First-principles data

- CaBi4Ti4O15 (space group Cmc2_1): r²SCAN shifted to the HSE06 gap refractive index extrapolated to infinite wavelength 2.33, ion-clamped dielectric constant 5.45, RI at 589 nm 2.42, Δn(λ → ∞) 0.057, optical birefringence at 589 nm 0.067, Abbe number (νd) 23
- K2NaNpF6 (space group P21/c): r²SCAN+U magnitude of e²qQ/h at the Na site 0.396 MHz, highest ν_NQR(Na) 0.216 MHz
- MnPd6Sb2 (space group C2/m): r²SCAN elastic tensor component C44 43.7 GPa, elastic tensor component C55 28.3 GPa, elastic tensor component C66 46.4 GPa, elastic tensor component C15 17.0 GPa, elastic tensor component C25 6.4 GPa, elastic tensor component C35 -17.1 GPa
- C9H13Cl3N2O (space group P-1): r²SCAN+rVV10 electron effective mass 18.00 m_0
- Ba4BiAs2 (space group I-42d): r²SCAN+rVV10 elastic tensor component C11 56.8 GPa, elastic tensor component C12 16.3 GPa, elastic tensor component C13 17.2 GPa, elastic tensor component C33 68.9 GPa, elastic tensor component C44 12.1 GPa, elastic tensor component C66 6.1 GPa
- LaIrP (space group P2_13): r²SCAN absorption cross section per particle volume (C_abs/V) for a small sphere immersed in water, 400 to 700 nm 14 μm²/μm³, absorption cross section per particle volume (C_abs/V) for a small sphere immersed in water, 700 to 1350 nm 3.9 μm²/μm³
- MnCoP6 (space group C2/m): r²SCAN heat of formation -0.38 eV per atom
- Na3ErBi2Se6 (space group C2/m): r²SCAN+rVV10 hole effective mass at 4° from the a axis 0.28 m_0, m*h,b 0.82 m_0, effective mass of holes at 4° to the ab-plane normal 1.5 m_0
- La2PtAg3 (space group Pmm2): r²SCAN orbital-resolved DOS at EF for La 5d (eV⁻¹ per La atom) 1.24, orbital-resolved DOS at EF for La 4f (eV⁻¹ per La atom) 0.14, orbital-resolved DOS at EF for Pt 5d (eV⁻¹ per Pt atom) 0.17, orbital-resolved DOS at EF for Ag 4d (eV⁻¹ per Ag atom) 0.042
- IrGa3 (space group Imm2), 193Ir Mössbauer parameters: r²SCAN isomeric shift of iridium referred to Ir metal -0.67 mm/s
- C16H18O2 (space group Fdd2): r²SCAN+rVV10 elastic tensor component C44 7.8 GPa, elastic tensor component C55 2.4 GPa, elastic tensor component C66 5.5 GPa
- HfFeSn (space group Cmcm): r²SCAN average Bader volume per Hf atom 16.2 Å3, average Bader volume per Fe atom 14.5 Å3, average Bader volume per Sn atom 23.1 Å3
- Cs2Cu2P6O18·8H2O (space group P-1): r²SCAN+U Weiss constant θ -0.84 K
- VCrAs2 (space group Pmc2_1): r²SCAN elastic tensor component C44 119 GPa, elastic tensor component C55 112 GPa, elastic tensor component C66 61.2 GPa
- WMo4Si3 (space group I4/mcm): r²SCAN interband contribution to ε2 at 0.5 eV 96, interband contribution to ε2 at 0.75 eV 69, interband contribution to ε2 at 1 eV 64, interband contribution to ε2 at 1.25 eV 42, interband contribution to ε2 at 1.5 eV 31, interband contribution to ε2 at 2 eV 20
- CoFeN2 (space group R3m): r²SCAN mean Bader charge on cobalt atoms 1.15 e, mean Bader charge on iron atoms 1.36 e, mean Bader charge on nitrogen atoms -1.25 e